Na₄CeY₃Se₈ (R3̄m) by r²SCAN+rVV10 => total magnetic moment per atom 0.00 μ_B/atom